Simulation summary

wurtzite Al0.83Sc0.17N with In on 8.33% of the cation sites, stress-free, one quasi-random Al36Sc8In4N48 cell; r2SCAN+rVV10 (remark: this method missed its lab check); kt² 10.8 %
calcium- and hafnium-codoped wurtzite AlN, with 8.33% and 8.33% of cation sites occupied, respectively, (0001) film at -2% biaxial strain, one quasi-random Al40Ca4Hf4N48 cell; r2SCAN (remark: the same calculation in r2SCAN+rVV10 missed its lab check); kt² 4.5 %
zinc- and hafnium-codoped wurtzite GaN, with 4.17% and 4.17% of cation sites occupied, respectively, stress-free, one quasi-random Ga44Zn2Hf2N48 cell; r2SCAN (remark: not checked against measurements); kt² 1.8 %
zinc- and titanium-codoped wurtzite AlN, with 16.7% and 16.7% of cation sites occupied, respectively, stress-free, one quasi-random Al32Zn8Ti8N48 cell; HSE06 (remark: the same calculation in r2SCAN+rVV10 missed its lab check); kt² 7.2 %